DFT results

| crystal | method | partial charge on the product's iridium atom (Hirshfeld scheme) [e] |
|---|---|---|
| the gas-phase oxidative addition Ir(CH2CHCH2)(CO)2 + CH4 → IrH(CH2CHCH2)(CH3)(CO)2 | ωB97X-D3(BJ) | 0.13 |
| gas-phase oxidative addition of CH₄ to IrH(PF₃)₃ to form IrH₂(CH₃)(PF₃)₃ | ωB97X-D3(BJ) | -0.12 |